Simulation summary

When Cs2NaAg3F12 (space group R-3) is calculated with HSE06, the theoretical min. direct gap is 3.88 eV and the theoretical Eg (with SOC) is 3.84 eV.

When Be2(BO3)Br (space group R-3c) is calculated with r2SCAN, the theoretical min. direct gap is 5.59 eV.

When Na₂CaNpBr₈ (space group No. 10) is calculated with HSE06, the theoretical min. direct gap is 2.35 eV.

When C17H14O3 (space group Cmc21) is calculated with HSE06, the theoretical min. direct gap is 3.69 eV and the theoretical Eg (with SOC) is 3.66 eV.

We ran HSE06 on ordered SnTe₀.₂₅S₀.₇₅ (space group No. 31) and found that its theoretical min. direct gap is 0.79 eV, its theoretical Eg (with SOC) is 0.61 eV and its theoretical minimum direct band gap with spin-orbit coupling is 0.62 eV.

When CsKNa2Te2 (space group P4mm) is calculated with HSE06, the theoretical min. direct gap is 2.80 eV, the theoretical Eg (with SOC) is 2.47 eV and the theoretical minimum direct band gap with spin-orbit coupling is 2.54 eV.

We ran HSE06 on Ba₂BeUS₅ (space group No. 36) and found that its theoretical min. direct gap is 2.02 eV.

We ran HSE06 on ordered PuBr₁.₅Cl₀.₅ (space group No. 12) and found that its theoretical min. direct gap is 1.15 eV.